Simulation summary

180° domain wall parallel to (10-10) in Zn0.917Mg0.083O (wurtzite, P6_3mc), inversion domain boundary of zigzag IDB* type, one randomly generated alloy arrangement with 216 sites by r²SCAN+rVV10 -> single-domain lattice constant a 3.229 Å, c (single domain) 5.187 Å
bare Ir(111), C atom (in CH3Al; bonded to 3 H and Al) of reacted AlHMe2 (split into CH3Al (on Ir), H (on Ir) and CH3 (on Ir)), coverage 0.98 per nm² by PBEsol ΔSCF on r²SCAN+rVV10 geometries (remark: not checked against measurements; other products may be lower) -> core-level C 1s binding-energy shift (relative to C bonded to 3 H and Al in gaseous AlHMe2, after adding the adsorbate-free surface's work function) -0.77 eV
amorphous In-Ga-Zn-O (In:Ga:Zn = 2:1:1), In atom (bonded to 6 O; 3.69 Å from the defect) at interstitial H (charge -1; as a hydroxyl; nearest metals In at 2.4 Å, In at 2.6 Å, Zn at 2.6 Å, In at 2.6 Å and In at 3.3 Å) by r2SCAN meta-GGA (remark: not checked against measurements; a learned potential made the glass; it may ionize in a larger cell; metals trap two of the electrons, and in HSE06 such forms are almost never as stable as charge +1; without the cell's charged background, about 0.2 eV higher per unit of positive charge; with the core hole its sign may differ) -> ΔEB(In 1s, initial state) with respect to the pristine-film In average 0.55 eV, initial-state In 1s core-level shift (CLS) from the same atom's binding energy in the pristine structure 0.05 eV
gas-phase reaction HfCl2(NH2)2 → HfCl(NH2)2 + Cl by a collision-limit estimate on r²SCAN-D4//PBE0-D3(BJ) (remark: not checked against measurements) -> upper-bound log10 k(p→∞) at 200 °C, with k in s⁻¹ -40.2, upper-bound log10 k(p→∞) at 300 °C, with k in s⁻¹ -30.2, upper-bound log10 k(p→∞) at 400 °C, with k in s⁻¹ -23.3
the reaction MoO2(C2H5)F* → MoO2(C2H4)F* + H* on Mo(110) by harmonic transition-state theory on optB88-vdW//rev-vdW-DF2 (remark: the same calculation in rev-vdW-DF2 missed its lab check on barriers) -> log10 of the forward rate constant in s⁻¹ at 200 °C 7.7, log10 of the forward rate constant in s⁻¹ at 300 °C 8.6, log10 of the forward rate constant in s⁻¹ at 400 °C 9.2, log10 of the reverse rate constant in s⁻¹ at 300 °C, per site at unit coverages 2.2
pristine am-InGaZnO4 surface, O atom (bonded to C and Si, and to Ga of the surface) of intact adsorbed Si(OEt)4, adsorbed at an areal density of 0.86/nm² by r²SCAN+rVV10 (remark: one small patch, and a learned potential made the glass; at best metastable, as a reacted form is lower) -> bond distance R(O–C) 1.44 Å, bond distance R(O–Si) 1.90 Å, d(O–Ga_surf) 1.90 Å, vertical offset Δz from the highest non-H atom of the pre-adsorption surface -0.1 Å
aqueous conversion of [VO2(H2PO4)(OH)]⁻ (tetrahedral, singlet, ligand bound by 1 phosphoryl O, protonated at phosphoryl O ×2) to [VO2(HPO4)(H2O)]⁻ (trigonal bipyramidal, singlet, ligand bound by 2 phosphoryl O, protonated at phosphoryl O), balanced by liquid water; ligand, in any protonation state: phosphate by ωB97M-V/SMD//B3LYP-D4 with no outer waters (remark: not checked against measurements) -> ΔG°(25 °C) 11.1 kJ/mol
H–Ge(110) (one Ge–H bond per surface Ge), band of the bend of GeH bonded to three Ge (24 modes per cell), simulation cell of 1.4 nm² by rev-vdW-DF2 -> intensity-weighted harmonic frequency ΣI_iω_i/ΣI_i 542 cm-1
single interstitial In atom in a-Si4O5N2, net charge +1, mean of per-cell minimum-energy sites by r2SCAN meta-GGA (remark: a learned potential made the glass) -> Bader effective charge of In, positive for electron loss 0.83 e, total magnetic moment 0 Bohr magnetons
Si0.5Ge0.5(100)-(2×1) with one F per dimer atom, etch step (*Ge)(*GeF)(*Si)SiF + F2(g) → (*Ge)(*Si)SiF2 + *GeF2 (F2 breaking the Si-Ge dimer bond), initial Si site coordination: 1 F at 1.59 Å + 1 Si at 2.36 Å + 2 Ge at 2.39/2.47 Å, A_cell = 1.22 nm² by ωB97M-V//r²SCAN+rVV10 (remark: not checked against measurements; one random arrangement of the alloy) -> energy of the product relative to the separated reactants -7.87 eV
the gas-phase reaction Zr(N(CH3)2)4 + SiH3NHSiH3 → Zr(N(SiH3)2)(N(CH3)2)3 + HN(CH3)2, second reactant: a molecular model of an imide bridge; surface modeled: silicon nitride by ωB97M-V//ωB97X-D3(BJ) (remark: not checked against measurements) -> ΔrH(298 K) -33.1 kJ/mol, ΔG_rxn (100 °C, 1 bar) -26.4 kJ/mol, ΔG_rxn (200 °C, 1 bar) -25.5 kJ/mol, ΔG_rxn (300 °C, 1 bar) -24.6 kJ/mol, ΔG_rxn (400 °C, 1 bar) -23.9 kJ/mol
bare Cu(111), dichlorobis(cyclopentadienyl)hafnium adsorbed on a full inhibitor layer of aniline (bound by aniline → C6H6N* + ½ H2; 5.4 per nm²), less one molecule per cell,, 1.48 nm² cell by r²SCAN+rVV10 (remark: not checked against measurements) -> molecular adsorption energy (negative if bound) -0.65 eV
free pair of neutral technetium and iodine atoms, lowest electronic state found, unrestricted calculation by scalar-relativistic r²SCAN -> mean-square total spin ⟨S²⟩ at a distance of 0.8 Å 2.01, mean-square total spin ⟨S²⟩ at a distance of 0.9 Å 2.01, mean-square total spin ⟨S²⟩ at a distance of 1 Å 2.01, mean-square total spin ⟨S²⟩ at a distance of 1.1 Å 2.01, mean-square total spin ⟨S²⟩ at a distance of 1.2 Å 2.03, mean-square total spin ⟨S²⟩ at a distance of 1.3 Å 2.01
amorphous Si3N4 with 4.3 NH2 and 4.3 NH per 100 Å² of surface, reaction N-H* + MoCl5 → N-MoCl4* + HCl at a full inhibitor layer of acetic acid (bound by AcOH + NH2* → C2H3O2* + NH3; 4.3 per nm²), supercell area of 1.16 nm² by rev-vdW-DF2//r²SCAN+rVV10 (remark: not checked against measurements; its edge-sharing tetrahedra may be unusually reactive; one patch of a glass that a learned potential made; the slab has a lower form) -> overall energy change of reaction from isolated reactants to isolated products -0.06 eV
TiO2 in the rutile structure with Al on 1 of the Ti sites and H on 1 of the interstitial sites in 8 formula units, most stable arrangement found, (001)-oriented film, +2% in-plane biaxial strain, P1 symmetry, axes of the ideal rutile cell, a ≤ b by r²SCAN+rVV10 (remark: not checked against measurements; undoped rutile TiO2 comes out much too soft; includes local shifts around the defects) -> average polar shift of Ti in the a direction 0.064 Å, mean polar displacement Δ_Ti along b 0.010 Å, mean Ti polar displacement along the c axis 0.046 Å, P_ionic from formal oxidation states 13.6 μC cm⁻²
4H-SiC, nitrogen interstitial defect, 4H polytype, charge 0, spin 1/2, about Cs symmetry, nucleus: Si with 1 N at 1.71 Å and 3 C at 1.84 to 1.91 Å, 2.52 Å from the atom with the most spin, mean of 2 alike by DD-PBE0 on HSE06 geometries -> Voronoi atomic spin population ρ 0.024 electrons
the reaction CH3CH2CHC* → CH3CHCHC* + H* on Ni/Si-terminated NiSi(010) (axes b < a < c) by optB88-vdW//rev-vdW-DF2 (remark: not checked against measurements) -> reaction energy relative to isolated adsorbed species, without coadsorbate interactions -0.21 eV
(1,5-cyclooctadiene)(ethylcyclopentadienyl)iridium adsorbed on hydroxylated α-Al2O3(0001), with 15.3 bridging OH per nm², coverage 0.73 per nm², intact by r²SCAN+rVV10 -> q_ads (Bader, net) 0.01 e, adsorbate-induced shift of the vacuum level 0.50 eV
LiIr (No. 187) by r²SCAN + Boltzmann transport (remark: this method missed its lab check) -> phonon-limited electrical resistivity along a at 295 K 6.39 μΩ cm, phonon-limited electrical resistivity along c at 295 K 1700 μΩ cm, direction-averaged phonon-limited resistivity at 295 K 9.57 μΩ cm
amorphous gallium-zinc oxide (2:1 Ga:Zn), Ga atom (with a share of the trapped electrons; neighbours O at 1.88, 1.89 and 1.92 Å; nearest metal Ga at 2.59 Å; 1.58 Å from the defect) at an O vacancy (charge 0; the missing O was bonded to 2 Ga and 2 Zn; nearest metals Ga at 1.4 Å, Ga at 1.6 Å, Zn at 2.1 Å, Zn at 2.6 Å and Ga at 3.4 Å) by HSE06 ΔSCF on r²SCAN geometries (remark: not checked against measurements; a learned potential made the glass) -> core-electron binding energy shift ΔCEBE of Ga 2p from the Ga mean in the defect-free film -0.47 eV
bare TiC(100), reaction SiMe3(NMe2) → SiMe3* + NMe2* (SiMe3(NMe2) = (dimethylamino)trimethylsilane), 1.21 nm² cell by RPBE//r²SCAN+rVV10 (remark: not checked against measurements) -> ΔE, separated reactants → adsorbed products, annealed surface 1.13 eV
Br/NiAl(110) with 1.1 Br atoms nm⁻² adsorbed on the originally clean surface, reaction Br(g) → Br(surface), cell area 0.92 nm² by r²SCAN+rVV10 (remark: this method missed its lab check) -> coverage-averaged reaction energy, 0 → this coverage -3.09 eV
rutile (TiO2), boron-on-titanium substitution by DD-RSH-CAM (remark: this method missed its lab check) -> max. stable charge state q 3 e, lower limit of the stable charge states -1 e
a shorted capacitor of wurtzite Al0.67Sc0.33N (0001) between Hf(0001) electrodes, 8 cation planes thick, ordered alloy with zigzag chains of the rarer cation, hcp Hf strained to fit the film, single domain by TASK on r²SCAN+rVV10 geometries (remark: the same calculation in r2SCAN+rVV10 missed its lab check; an interface reacted; a band edge is near the Fermi level in r2SCAN+rVV10, so carriers may spill into the film; includes any change in the interface's bonding) -> electron barrier change ΔΦn upon polarization switching (away from the electrode minus toward it) -0.82 eV